{"formula": "amorphous InGaZnO4 (cooled at 3 K/ps)", "case": "Zn atom (bonded to 5 O; 3.85 Å from the defect) at an O vacancy (charge +2; the missing O was bonded to 1 Ga and 2 Zn; nearest metals Zn at 2.1 Å, Ga at 2.1 Å, Zn at 2.9 Å, In at 2.9 Å and Ga at 3.1 Å)", "xc": "r²SCAN", "remark": "such values missed their lab check; a learned potential made the glass; includes a lasting rearrangement of the glass", "C_Q(⁶⁷Zn) [MHz]": 16.0, "electric field gradient asymmetry parameter": 0.62}
{"formula": "hexagonal gallium(III) nitride", "case": "Re_Ga, charge +2, spin 1, about C3v symmetry, nucleus: Re with 4 N at 1.91 to 1.94 Å, part of the defect and with the most spin", "xc": "r2SCAN on HSE06 geometries", "Voronoi atomic spin population ρ [electrons]": 1.316}
{"formula": "GeO2(110) (rutile, initially clean) following 1:2 O-to-Br exchange of 5.6 O/nm²", "case": "1.07 nm² cell", "xc": "HSE06//r2SCAN+rVV10", "remark": "a rebuilt layer, which a real surface needn't reach; sensitive to the slab's thickness", "change in the vacuum level from the unmodified surface, with potentials aligned deep in the slab [eV]": -0.91}
{"formula": "CuCl2(001) slab", "case": "reaction Cu(PF3)* + PF3(g) → Cu(PF3)2* at a top Cu atom (originally bonded to 4 Cl), 1.67 nm² cell", "xc": "r2SCAN+rVV10", "remark": "not checked against measurements; a lower magnetic state may exist; a state may be metastable; an electron also moves, which the equation doesn't show; another spin state is close in energy; its electronic state is in doubt", "ΔE_rxn for the ligand-uptake step [eV]": -0.01}
{"formula": "freestanding (211)-oriented antipolar Pbca HfO2 thin film with a thickness of 5 cation layers", "case": "indexed on a 10.0 × 5.2 × 5.0 Å cell, with 4 × (O replaced by 2 F) on each face per 89 Å² cell", "xc": "r2SCAN+rVV10", "remark": "not checked against measurements", "cation Bader charge averaged over cation layer 1 on both sides (layer 1 = outermost) [e]": 2.69, "cation Bader charge averaged over cation layer 2 on both sides (layer 1 = outermost) [e]": 2.67, "cation Bader charge averaged over cation layer 3 on both sides (layer 1 = outermost) [e]": 2.66}
{"formula": "gaseous SeBr3", "case": "name: selenium tribromide", "xc": "G0W0@ωB97X-D3(BJ)//ωB97X-D3(BJ)", "remark": "not checked against measurements", "ionization energy of occupied level 1, counted from the highest, degenerate levels grouped [eV]": 9.0, "ionization energy of occupied level 2, counted from the highest, degenerate levels grouped [eV]": 10.1, "ionization energy of occupied level 3, counted from the highest, degenerate levels grouped [eV]": 10.4, "ionization energy of occupied level 4, counted from the highest, degenerate levels grouped [eV]": 10.7, "ionization energy of occupied level 5, counted from the highest, degenerate levels grouped [eV]": 11.0, "ionization energy of occupied level 6, counted from the highest, degenerate levels grouped [eV]": 11.4}
{"formula": "bare RuAl(110) surface", "case": "C atom (bonded to 3 H and N; C-N 1.44 Å; one of 2 alike) of intact adsorbed Ti(NMe2)4, coverage 1.00 per nm²", "xc": "RPBE ΔSCF on r2SCAN+rVV10 geometries", "remark": "not checked against measurements", "core-level C 1s binding-energy shift (relative to C bonded to 3 H and N in gaseous Ti(NMe2)4, a mean over 8 such atoms, after adding the adsorbate-free surface's work function) [eV]": -0.76}
{"formula": "(001)-oriented polar orthorhombic Hf0.5Zr0.5O2 (space group Pca2_1) between short-circuited titanium-terminated TiN(111) electrodes", "case": "8 cation planes thick, ordered alloy, rock-salt TiN strained to fit the film, abrupt single-domain model, polarization counted from cubic fluorite, with Nb in place of all the outermost cations and 1/2 O added for each outermost cation at its top interface, polarized toward the top interface", "xc": "LDA on r2SCAN+rVV10 geometries", "remark": "not checked against measurements; the reference film became distorted at an interface", "top-contact Schottky barrier for electrons minus that of the stoichiometric contact [eV]": 0.80}
{"formula": "aqueous reaction NH2OH + H16Si10 (SMILES [SiH2]1[SiH]2[SiH2][SiH]3[SiH2][SiH]1[SiH2][SiH]([SiH2]2)[SiH2]3) → H19NOSi10 (SMILES NO[SiH]1[SiH2][SiH]2[SiH2][SiH]([SiH3])[SiH2][SiH]([SiH2]1)[SiH2]2)", "case": "undissociated molecules at 1 mol/L in pure water, no explicit solvent", "xc": "ωB97M-V/C-PCM//B3LYP-D4", "remark": "checked against only a few measurements", "ΔG_rxn at 25 °C [kJ mol⁻¹]": -14.5}
{"formula": "amorphous-phase GeSe2", "case": "reaction Ge-Se + H2S → Ge-SH + H-Se of one molecule with one Ge-Se bond, at one 2.39 Å bond picked as typical, with the attacked Ge bonded to 4 Se, and the leaving Se to 1 Se and 1 Ge at an angle of 102° to the bond", "xc": "rev-vdW-DF2 on r2SCAN+rVV10 geometries", "remark": "barely checked against measurements; a learned potential made the glass; probably about 0.2 eV too low, to judge by coupled cluster on molecules; the highest of 3 saddles", "energy barrier relative to the most stable pre-reaction complex at the bond [eV]": 0.56}
{"formula": "α-cristobalite SiO2(101) with 4.9 single silanols per nm²", "case": "Cl atom (in C2H6ClO3Si; bonded to Si) of the adsorbed product of the step O-SiMe2Cl* + O3 → O-SiMeCl(OOOMe)* (earlier: SiMe2Cl2 binds at O-H and loses Cl as HCl), coverage 0.61 per nm²", "xc": "PBEsol ΔSCF on r2SCAN+rVV10 geometries", "remark": "not checked against measurements; the product may have lower forms", "core-level Cl 2p3/2 binding-energy shift (relative to Cl bonded to Si in gaseous SiMe2Cl2) [eV]": -0.29}
{"formula": "reaction N2H4* → 2 NH2* on Ru(10-15) precovered with 1.2 dmbd per nm²", "case": "1.69 nm² cell, dmbd: 2,3-dimethylbutadiene", "xc": "RPBE//rev-vdW-DF2", "remark": "any barrier to entering the layer is left out", "ETS relative to the gas-phase reactant [eV]": -0.54}
{"formula": "cubic tantalum monocarbide", "sg": "Fm-3m, no. 225", "case": "Sn impurity, rich limits set by the pure elements or spontaneous vacancies, ignoring other compounds", "xc": "optB86b-vdW on r2SCAN geometries", "remark": "the same calculation in r2SCAN missed its lab check", "activation energy for Ta-vacancy-mediated diffusion at equilibrium under Ta-rich conditions, referenced to the most stable site [eV]": 8.20, "equilibrium activation energy for diffusion by the C vacancy mechanism, relative to its most stable site (Ta-rich limit) [eV]": 5.98, "equilibrium activation energy for diffusion by the Ta vacancy mechanism, relative to its most stable site (C-rich limit) [eV]": 7.61, "activation energy for C-vacancy-mediated diffusion at equilibrium under C-rich conditions, referenced to the most stable site [eV]": 7.76}
{"formula": "the aqueous cleavage of the Si-F bond of Si(SiH3)3-F (a cluster model of silicon after a halogen's etch) by water", "case": "4 further explicit waters, in pure water, associative path", "xc": "ωB97M-V/SMD//B3LYP-D4", "remark": "this method missed its lab check", "ΔG of the reactant complex vs. separated reactants (25 °C) [kJ mol⁻¹]": 21.6, "relative Gibbs energy of intermediate 1 (adduct, 25 °C, separated reactants = 0) [kJ mol⁻¹]": 27.9, "second-intermediate free energy referenced to the free reactants (adduct, 25 °C) [kJ mol⁻¹]": 73.9, "ΔGPC relative to isolated reactants (T = 25 °C) [kJ mol⁻¹]": 34.7}
{"formula": "amorphous-phase Ta2O5", "case": "one Kr atom", "xc": "PBE0-D3(BJ) on r2SCAN+rVV10 geometries", "remark": "not checked against measurements; a learned potential made the glass; in some cells one of the path's saddles is unconfirmed, so the barrier may be too low, or the energy may include a settling of the glass", "median permeation activation energy EP (5 cells, maximum along the most favorable pathway through the glass, measured from the free gas) [eV]": 3.64, "energy barrier for diffusion along the easiest path through the glass (highest point minus lowest-energy site, median of 5 supercells) [eV]": 3.07}
{"formula": "amorphous Ga-Zn-O with Ga:Zn = 1:2", "case": "Zn atom (bonded to 4 O; 3.75 Å from the defect) at an O vacancy (charge 0; the missing O was bonded to 2 Ga and 1 Zn; nearest metals Zn at 1.5 Å, Ga at 1.9 Å, Ga at 2.4 Å, Zn at 3.2 Å and Zn at 3.4 Å)", "xc": "HSE06 on r2SCAN geometries", "remark": "such values missed their lab check; a learned potential made the glass", "C_Q(⁶⁷Zn) [MHz]": 32.2}
{"formula": "zinc-blende GaAs", "sg": "F-43m", "case": "interstitial Co, charge +1, spin 1, about Td symmetry, nucleus: Ga with 4 As at 2.41 to 2.49 Å and 1 Co at 2.57 Å, 2.57 Å from the atom with the most spin, mean of 4 alike", "xc": "DD-PBE0 on HSE06 geometries", "Voronoi atomic spin population ρ [electrons]": 0.002}
{"formula": "SiI3(ads) → SiI2(ads) + I(ads) on Si-terminated Mo5Si3(110)", "xc": "harmonic transition-state theory on RPBE//rev-vdW-DF2", "remark": "the barrier may be too low, as DFT didn't follow the whole path; the saddle is mainly another motion than the bond's breaking", "log10 kf(200 °C) in s⁻¹": 12.1, "log10 kf(300 °C) in s⁻¹": 12.2, "log10 kf(400 °C) in s⁻¹": 12.3, "log₁₀(k_−1/s⁻¹), reverse step, per site with θ = 1 for each reacting adsorbate, T = 300 °C": 0.9}
{"formula": "Mn-for-Co substitution at the coincidence-site-lattice interface of CoSi2(111) (Si-terminated) and TaN(0001) (WC-type, Ta-terminated)", "case": "one solute atom per 0.86 nm², matched at 7:12 surface cells, rotated by 10.9°, TaN strained by -2.2% and -2.2%", "xc": "r²SCAN", "remark": "this method missed its lab check; an idealized interface, with no sites tried inside the TaN; the conductor would break within itself first", "Rice-Wang change in cleavage work per impurity atom (negative when embrittling), impurity left on the CoSi2 side of the cleaved interface [eV]": 0.29, "change in work of separation per unit area, solute on the CoSi2 fracture surface [J/m^2]": 0.05}
{"formula": "Ti5Si3", "sg": "P63/mcm", "case": "interstitial S, under 1 bar of S2, if no compound forms", "xc": "r2SCAN+rVV10 on rescaled r2SCAN geometries", "remark": "not checked against measurements; beyond the dilute limit, so only a formal value", "log₁₀ solubility of S (S/host atomic ratio) at 100 °C": 47.2, "log₁₀ solubility of S (S/host atomic ratio) at 400 °C": 23.5, "log₁₀ solubility of S (S/host atomic ratio) at 800 °C": 12.6}
{"formula": "B1 lead(II) sulfide", "case": "P_S", "xc": "HSE06 + a hydrogenic model with r2SCAN's band mass", "remark": "spin-orbit coupling matters here, and is left out; this method missed its lab check", "(0/-1) acceptor level above the valence band [eV]": 0.00, "(0/-1) acceptor level below the conduction band [eV]": 0.80}
{"formula": "CH3CCH* → CH3CC* + H* on Al/Ni-terminated NiAl(110) with 5.3 preadsorbed Al(CH3) per nm²", "case": "0.94 nm² cell", "xc": "optB88-vdW//rev-vdW-DF2", "remark": "not checked against measurements", "ΔE of reaction with adsorbates at infinite separation [eV]": 0.55}
{"formula": "otherwise H-terminated diamond (110) surface", "case": "reaction C2H2(g) → C2H2* (addition to dangling bonds; one C atom bonds to each site) at two top atoms that face each other across a trough (bare C and bare C), 1.07 nm² cell", "xc": "HSE06-D3(BJ)//r2SCAN+rVV10", "remark": "r2SCAN+rVV10 missed its lab check on barriers", "Ea from the adsorbed state [eV]": 0.51, "TS energy vs. separated reactants [eV]": 0.24, "reverse activation barrier Ea(rev) [eV]": 5.21, "energetic span of the reaction path (largest rise from any state to a later one) [eV]": 0.51}
{"formula": "α-Al2O3", "sg": "R-3c", "case": "interstitial Cu, net spin 1 μB at charge 0 and 0 μB at charge -1, in a metastable form at charge -1", "xc": "DD-r2SCAN", "remark": "one charge is never the lowest (negative U); such values missed their lab check", "reorganization energy in charge state 0, from the optimized geometry of charge state -1 [eV]": 1.80, "reorganization energy in charge state -1, from the optimized geometry of charge state 0 [eV]": 1.52}